- reaction AlH3Br* + ZrBr3* → ZrHBr3* + AlH2Br* on Al-terminated D023-ZrAl3(110): r²SCAN+rVV10//rev-vdW-DF2 (remark: this method puts whole depositions too far uphill) reaction energy with each species adsorbed separately -0.90 eV
- Ge(110) with every top Ge atom bearing a single F, etch step H(g) → H (on its neighbour Ge), with the surface's Ge-Ge parted (the first reaction of H• near the Ge-Ge chain bond of (*Ge)(*GeF)2GeF), 1.36 nm² cell: HSE06-D3(BJ)//r²SCAN+rVV10 with a ωB97M-V cluster correction (remark: not checked against measurements) energy of reaction, separated reactants to product -1.32 eV
- HCO_ad → CH_ad + O_ad on the (010) facet of ScSi terminated by both Sc and Si (axis lengths c < a < b): r²SCAN+rVV10//rev-vdW-DF2 (remark: not checked against measurements) reaction energy with each species adsorbed separately -0.95 eV
- decomposition of adsorbed cyclo[CH$_2$CH$_2$CH$_2$CHCH$_2$CH$_2$CHCH] to adsorbed 1,5-cyclooctadiene and adsorbed H on Ir(100), cod: 1,5-cyclooctadiene: RPBE//rev-vdW-DF2 (remark: not checked against measurements) reaction energy with each species adsorbed separately -0.45 eV
- SiH$_2$Cl$_2$* scission to SiH$_2$Cl* + Cl* on Si-terminated TaSi$_2$ (10$\bar{1}$2) precovered by 9.2 Cl nm⁻², 1.53 nm² cell: rev-vdW-DF2 (remark: not checked against measurements; the surface itself rearranges; the layer rearranges into a lower form than its reference; it may split as it lands; the layer rearranges into a higher form than its reference, and a lower one may exist; an adsorbed state may be short-lived; the layer has a lower arrangement that the search missed; may include a further rebuilding of the surface; the layer is metastable) reaction energy with each species adsorbed separately 1.10 eV
- dissociation of adsorbed C$_2$H$_5$ into C$_2$H$_4$* and H* on Al-terminated Ni$_2$Al$_3$(10$\bar{1}$1): RPBE//rev-vdW-DF2 (remark: not checked against measurements) reaction energy with each species adsorbed separately -0.14 eV
- Nb$_2$O$_5$ (amorphous), reaction Nb-O + HBr → Nb-Br + H-O of one molecule with one Nb-O bond, at one 2.15 Å bond picked for a low product, with the attacked Nb bonded to 6 O, and the leaving O to 3 Nb at angles of 100° and 103° to the bond: r²SCAN on r²SCAN+rVV10 geometries (remark: the same calculation in r2SCAN+rVV10 missed its lab check on reaction energies; a learned potential made the glass; other bonds change too; the search is unsure in glasses with a metal; the molecule splits at another bond first; the attacked bond doesn't fully break) reaction energy relative to the gas-phase molecule and the pristine glass (negative = exothermic) -0.36 eV
- reaction Al(dmap)* → Al* + dmap* on Al-terminated NiAl(100), dmap: 1-dimethylamino-2-propoxide: RPBE//rev-vdW-DF2 (remark: this method puts whole depositions too far uphill) reaction energy with each species adsorbed separately -0.09 eV